DFT results

1. NiSi2 (Fm-3m), (111) surface, outer planes as cut: Si/Si/Ni/Si at depths of 0.0/1.6/2.4/3.1 Å: RPBE//rev-vdW-DF2 (remark: not checked against measurements) surface energy (at mid-range chemical potentials) 1.2 J m⁻²
2. bare W(110), reaction [C4H10N]* + MoCl5 → Cl* + [C4H10N]MoCl4 at a full inhibitor layer of butylamine (bound by BuNH2 → C4H10N* + ½ H2; 6.1 per nm²), 1.48 nm² cell, gas at 10 Pa: transition-state theory on optB88-vdW//r²SCAN+rVV10 (remark: not checked against measurements; each molecule is taken to wait as the bound ion; from a constrained structure, not a true saddle; other bonds change too; the adsorbed precursor is ionized, so this holds only at about one per cell; the top may be a constrained point on the way into the layer; with estimated vibrations) log10 of the net rate per site in s⁻¹ at 250 °C, ignoring competing reactions -7.4, log10 of the net rate per site in s⁻¹ at 400 °C, ignoring competing reactions -5.4, log10 of the net rate per site in s⁻¹ at 550 °C, ignoring competing reactions -4.5
3. amorphous HfO2 with 6.7 OH per nm², reaction O-H* + Ru(tmm)(CO)3 → O-Ru(CO)3(tmm·H)* (Ru(tmm)(CO)3 = tricarbonyl(trimethylenemethane)ruthenium) at a full inhibitor layer of butylphosphonic acid (bound by BuPO3H2 + OH* → PC4H10O3* + H2O; 3.3 per nm²), 1.19 nm² cell: optB88-vdW//r²SCAN+rVV10 (remark: not checked against measurements; one patch of a glass that a learned potential made) reaction energy with the products still adsorbed, referenced to the separated reactants 0.40 eV
4. product complex of the gas-phase abstraction MoH2Cp2 + Cl → MoHCp2 + HCl, 2S+1 = 2: r²SCAN-D4//ωB97X-D3(BJ) (remark: not checked against measurements) 298 K enthalpy referenced to the isolated reactants -184.5 kJ mol⁻¹
5. a-InGaZnO (In:Ga:Zn = 1:2:1), O atom (bonded to 1 In, 2 Ga and 1 Zn; to 2 Ga and 1 Zn without the defect; 2.41 Å from the defect) at interstitial H (charge -1; as H on metal; nearest metals Ga at 1.7 Å, Zn at 1.7 Å, Ga at 2.5 Å, Zn at 2.7 Å and Ga at 3.0 Å): r2SCAN (remark: such values missed their lab check; a learned potential made the glass; usually not the lowest form at this charge; includes a lasting rearrangement of the glass) C_Q(¹⁷O) 1.82 MHz, asymmetry parameter of the nuclear quadrupole interaction 0.40
6. Nb + Au system (two neutral atoms in free space), lowest electronic state found, unrestricted calculation: scalar-relativistic r²SCAN Nα − Nβ at R = 1.4 Å 4, Nα − Nβ at R = 1.5 Å 4, Nα − Nβ at R = 1.6 Å 4, Nα − Nβ at R = 1.8 Å 4, Nα − Nβ at R = 2 Å 4, Nα − Nβ at R = 2.2 Å 4
7. AlAs, Oᵢ center, defects of charge -2 at 1 × 10²⁰ cm⁻³, no scattering by free electrons or holes: r²SCAN + T-matrix and Boltzmann transport (remark: this method missed its lab check on dopants that give free carriers; the defect's scattering is probably a little low) average inverse phonon lifetime due to defects at 0.5 THz 0.042 ns⁻¹, average inverse phonon lifetime due to defects at 1 THz 0.74 ns⁻¹, average inverse phonon lifetime due to defects at 1.5 THz 4.1 ns⁻¹, average inverse phonon lifetime due to defects at 2 THz 16 ns⁻¹, average inverse phonon lifetime due to defects at 3 THz 100 ns⁻¹, average inverse phonon lifetime due to defects at 4 THz 140 ns⁻¹
8. perovskite-type BaZrO₃, (001) film at +1% biaxial strain, space group Fmmm, pseudocubic axes a ≤ b, single domain at 0 K and fixed strain: r²SCAN+rVV10 with PBEsol's Born charges and ε∞ (remark: not checked against measurements; its symmetry isn't settled) through-thickness large-signal dielectric constant κ for a ±1 MV/cm field swing 42.7, change in out-of-plane polarization from 0 to 1 MV/cm 3.69 μC/cm², ESD (1 MV/cm, field normal to film) 1.84 J/cm³
9. adsorbate-free α-MoO₃(010), ligand transfer O* + MoF6 → O-MoF5* + F*, which hands F to a top Mo atom (originally bonded to 6 O), 1.29 nm² supercell: transition-state theory on RPBE//r²SCAN+rVV10 (remark: not checked against measurements; a higher saddle may lie on the way; a lower path may exist; the slab may be too thin) log10 r (r in s⁻¹ per free site) from the gas phase at 1 Torr, 150 °C -22.3, log10 r (r in s⁻¹ per free site) from the gas phase at 1 Torr, 250 °C -17.9, log10 r (r in s⁻¹ per free site) from the gas phase at 1 Torr, 350 °C -14.9
10. deprotonation of [V(H₂O)₆]²⁺ in water to give [V(OH)(H₂O)₅]⁺ and H⁺: r²SCAN-D4/SMD//B3LYP-D4 with 12 explicit outer waters (remark: the same calculation in ωB97M-V/SMD missed its lab check; the method's mean absolute error on like measurements is 2.6 log units) pKa value at 25 °C 5.4
11. a-InGaZnO (In:Ga:Zn = 2:2:1), O atom (bonded to 2 Ga and 1 Zn; 2.77 Å from the defect) at interstitial H (charge -1; as H on metal; nearest metals Ga at 1.6 Å, In at 1.9 Å, Ga at 2.7 Å, Zn at 3.1 Å and Ga at 3.2 Å): LAK on r²SCAN geometries (remark: such values missed their lab check; a learned potential made the glass; usually not the lowest form at this charge) C_Q(¹⁷O) 5.04 MHz
12. gas-phase reaction NbCl5(PH3) → NbCl5 + PH3: a collision-limit estimate on PBE0-D3(BJ) (remark: not checked against measurements) log10 of the upper-bound first-order rate constant (s⁻¹) in the high-pressure limit at 200 °C 10.9, log10 of the upper-bound first-order rate constant (s⁻¹) in the high-pressure limit at 300 °C 12.1, log10 of the upper-bound first-order rate constant (s⁻¹) in the high-pressure limit at 400 °C 12.9